First-principles data

Task: estimate the DFT (PBEsol) result for the (100) surface of ZrTiGe2Si2 [C2] (6.5 Å film).
Answer: calculated VBM–CBM gap 0.00 eV